Computed values

Pt2Si (I4/mmm), interstitial Cl by PBEsol + defect scattering theory (remark: not checked against measurements; a host atom left its site as it relaxed; may depend on the cell's size; spin-orbit coupling would change it) → direction-averaged residual resistivity per atomic percent in the dilute limit 22.3 μΩ cm per at.%
silicon (100) surface, initially bare with p(2×2) buckled dimers, with 3.4 × 10¹⁴ Cl atoms/cm² adsorbed, cell area 1.18 nm² by r2SCAN+rVV10 → ⟨q_Bader⟩, added Cl, CN_Si = 1 -0.77 e, r(Cl-Si), average bond length for added Cl atoms bonded to 1 Si 2.065 Å
isolated Ir adatom at an Sn-alloyed A-type step edge on Ir(111) (Sn in alternate edge sites) by transition-state theory on PBEsol with r2SCAN+rVV10's prefactor (remark: the same calculation in r2SCAN+rVV10 missed its lab check on barriers; the adatom is metastable, as it's lower once it enters or rearranges the surface; the added element's arrangement is assumed; the prefactor is assumed, and may be tenfold off; only a scale, as the barrier is under 3 kT) → rate constant k(25 °C) per path for descent of the step by the exchange mechanism 1.2e+11 s⁻¹, rate constant k(100 °C) per path for descent of the step by the exchange mechanism 2.2e+11 s⁻¹, rate constant k(250 °C) per path for descent of the step by the exchange mechanism 4.2e+11 s⁻¹, rate constant k(400 °C) per path for descent of the step by the exchange mechanism 6.2e+11 s⁻¹
low-density a-InGaZnO4 (ρ = 4.75 g/cm³), O atom (bonded to 2 In and 2 Zn; 2.95 Å from the defect) at an O vacancy holding one H (charge -1; as H on metal; the missing O was bonded to 3 In; nearest metals In at 2.0 Å, In at 2.2 Å, In at 2.3 Å, Ga at 3.2 Å and Zn at 3.6 Å) by HSE06 on r2SCAN geometries (remark: such values missed their lab check; a learned potential made the glass; it may ionize in a larger cell; metals trap two of the electrons, and in HSE06 such forms are almost never as stable as charge +1; the sign means little, as η is near 1) → oxygen-17 quadrupolar coupling C_Q -2.22 MHz
low quartz (SiO2), substitutional technetium on the silicon site, charge +2, spin 1/2, about C2 symmetry, nucleus: Si with 4 O at 1.58 to 1.74 Å, 3.28 Å from the atom with the most spin, mean of 2 alike by PBEsol on HSE06 geometries (remark: the isotropic part lacks core polarization) → isotropic ²⁹Si hyperfine parameter A_iso -4.27 MHz, axial component b of the ²⁹Si hyperfine tensor (A∥ = a + 2b) -0.98 MHz
a-Ta2O5 (4.7 OH/nm²), reaction O-H* + MoOF4 → O-MoF4(OH)*, supercell area of 1.27 nm² by rev-vdW-DF2//r2SCAN+rVV10 (remark: r2SCAN+rVV10 missed its lab check on barriers; a lower path may exist; a proton moves first, over the path's highest saddle; one patch of a glass that a learned potential made; the slab has a lower form) → transition-state energy of a proton's move on adsorption (relative to the separated reactants) -0.95 eV
4H-SiC, substitutional nickel on the silicon site, 4H polytype, charge -2, spin 1, on the hexagonal site of Si, about C3v symmetry, nucleus: C with 3 Si at 1.81 Å and 1 Ni at 2.03 Å, 2.03 Å from the atom with the most spin by r2SCAN on HSE06 geometries (remark: in a test radical the isotropic part was over 25% off the all-electron value) → isotropic HFCC for ¹³C -0.45 MHz, dipolar part of the ¹³C hyperfine interaction, (A∥ − A_iso)/2 0.54 MHz
gas-phase unimolecular decomposition of the H3PO3 cation to HOPHO2 + H⁺, parent molecule: phosphonic acid by ωB97M-V//ωB97X-D3(BJ) (remark: not checked against measurements) → 0 K dissociation energy 7.74 eV
stepped Rh(100) surface with a single Ir adatom at a close-packed step by RPBE → energy at the lower step edge relative to the terrace -0.368 eV
CH3C adlayer on the Si-terminated TaSi2(10-12) surface, A = 1.53 nm² by optB88-vdW//rev-vdW-DF2 (remark: not checked against measurements; the surface itself rearranges) → average formation energy per adsorbed species at 7.9 per square nanometre, relative to CH4 and H2 in the gas phase 1.91 eV, average formation energy per adsorbed species at 8.5 per square nanometre, relative to CH4 and H2 in the gas phase 2.00 eV, average formation energy per adsorbed species at 9.8 per square nanometre, relative to CH4 and H2 in the gas phase 2.20 eV, average formation energy per adsorbed species at 10.5 per square nanometre, relative to CH4 and H2 in the gas phase 2.33 eV
S substituting for Cu at the metastable form of the coincidence interface of Al-terminated θ-CuAl2(001) with N-terminated WC-type TaN(0001), substituting on the most open Cu site, one solute atom per 1.08 nm², matched at 3:15 surface cells, rotated by 15°, TaN strained by 0.1% and -3.7% by r²SCAN (remark: not checked against measurements; an idealized interface, with no sites tried inside the TaN; the clean interface may be only metastable; a lower structure may exist; the solute relaxes over 1 Å off that site) → impurity segregation energy with respect to a substitutional lattice site in bulk CuAl2 (negative if bound) -1.34 eV
an adlayer of CHC on Mo(111), 1.2 nm² cell by rev-vdW-DF2 (remark: the surface itself rearranges) → average formation energy per adsorbed species at 13.3 per square nanometre, relative to CH4 and H2 in the gas phase 2.88 eV
polar orthorhombic (Pca21) ZrO2 with Sc on 6.25% of the cation sites and compensating vacancies on 1.56% of the O sites, (001) film at -3% biaxial strain, one quasi-random Zr30Sc2O63 cell, uniform polarization reversal through the tetragonal structure by LDA (remark: the same calculation in r2SCAN+rVV10 missed its lab check; real films switch at far lower fields) → intrinsic E_c from the steepest slope of the path (forward) 12.6 MV/cm, backward-switching intrinsic E_c, from the steepest gradient of the energy–polarization path 12.3 MV/cm
Ru(0001)-p(2×2)-O (θ = 1/4, hcp sites), Ru atom (in C7H5O2Ru; bonded to 7 C, and to 2 Ru of the surface) of reacted RuCpEt(CO)2 (split into C7H5O2Ru (on Ru) and C2H5 (on Ru)), coverage = 0.99/nm2 by PBEsol ΔSCF on r2SCAN+rVV10 geometries (remark: its lab check passed, but had no case like this; other products may be lower; less sure for a transition metal in a compound) → Ru 3d5/2 binding energy (referenced to the Fermi level, calibrated to one measured line) 280.31 eV, ΔE_B(Ru 3d5/2) relative to the substrate line 0.32 eV
F/t-WSi2(112) adlayer system with atomic F on the Si termination, A = 1.24 nm² by r2SCAN+rVV10//rev-vdW-DF2 (remark: not checked against measurements; the surface itself rearranges; may be far too high, as forms that rebuild the surface were set aside) → E_f per adsorbate at 19.3 nm⁻² (average, referenced to F2(g)) -4.01 eV, E_f per adsorbate at 23.3 nm⁻² (average, referenced to F2(g)) -3.82 eV
freestanding (001)-oriented Hf0.5Zr0.5O2 thin film 8 cation layers thick, cut from the ferroelectric orthorhombic Pca2_1 phase, slab with 2 O replaced per side in a 26 Å² cell (2 F per replaced atom), c as the polar axis, Hf planes alternating with Zr planes, positive/negative faces defined as cut by PBEsol on r2SCAN+rVV10 geometries (remark: not checked against measurements; the film left that phase as it relaxed, and what it became depends on the search; rough, as the bare film leaves this phase) → surface reaction energy for HF on the bare film, per O swapped for 2 F with H2O eliminated (negative if downhill) -2.510 eV
cubic C (No. 227), copper at a substitutional site, lowest-energy structure taken separately for each charge by r²SCAN → defect relaxation volume for q = 0 9.0 Å3, biaxial strain coefficient of the formation energy, (001) plane, tensile strain positive, charge state q = 0 -453 meV/%, dE_f/dε (uniaxial stress ∥ [110], tensile ε > 0, q = 0) -224 meV/%
gaseous MgCpBr, name: bromo(cyclopentadienyl)magnesium by binary-encounter-Bethe (BEB) theory on Hartree-Fock orbitals with an ωB97M-V threshold (remark: not checked against measurements) → maximum total ionisation cross section by electron impact 17.0 Å², energy of the electron-impact ionisation cross-section maximum 66 eV
O vacancy near the amorphous SiO2/amorphous InGaZnO4 interface (model 2), 3.4 Å into the amorphous InGaZnO4 from interface 2, total charge +1, reaction: H in the O vacancy → the vacancy + H on a nearby anion by HSE06 + transition-state theory with a kT/h prefactor (remark: one path at one site in one model; an end point may not be fully relaxed; not checked against measurements) → log10 of the zero-point-energy-corrected forward reaction frequency in Hz (s⁻¹) at 125 °C -4.0, log10 of the zero-point-energy-corrected forward reaction frequency in Hz (s⁻¹) at 400 °C 3.2, log10(k_reverse [s⁻¹]) at 125 °C, incl. ZPE -1.6, log10(k_reverse [s⁻¹]) at 400 °C, incl. ZPE 4.6
aqueous reaction H2O + H6O9Si3 (SMILES O[Si]1(O)O[Si](O)(O)O[Si](O)(O)O1) → Si(OH)3(OSi(OH)2(OSi(OH)3)), purely implicit solvation in pure water, undissociated molecules at 1 M by ωB97M-V/C-PCM//B3LYP-D4 (remark: checked against only a few measurements) → change in Gibbs energy on reaction at 25 °C 18.5 kJ/mol
β-Si3N4(0001) with 6.0 OH and 6.0 NH per nm², reaction O-H* + HfCl4 → O-HfCl3* + HCl, 1.50 nm² cell by optB88-vdW//r2SCAN+rVV10 (remark: r2SCAN+rVV10 missed its lab check on barriers; a lower path may exist; includes a surface proton's move; the slab has a lower form) → reaction barrier from the adsorbed state 1.58 eV
gaseous SnI⁻, triplet, anion of: tin monoiodide by ωB97X-D3(BJ) → q_Hirshfeld(Sn) -0.54 e, q_Hirshfeld(I) -0.47 e, Hirshfeld spin population on the Sn atom 1.86, Hirshfeld spin population on the I atom 0.14
the aqueous oxidation of the Si-Si bond of Si(OH)3-SiH3 (a cluster model of silicon) by HO2⁻, no further explicit waters, etchant at 1 mol/L, multistep oxidation by ωB97M-V/C-PCM//B3LYP-D4 (remark: this method missed its lab check; the change with temperature is unreliable; with so few waters the separated reactants lie too high, so the etchant seems too reactive) → log10 of the reaction rate per bond in 1/s from the Eyring equation at 80 °C with 1 M etchant 8.3
zincblende AlAs (No. 216), boron interstitial, charge state +1 by r²SCAN → B–Al distance (3rd to 4th nearest Al atoms) 3.17 Å, B–Al stretching force constant for the 3rd to 4th nearest Al atoms 0.6 eV/Å²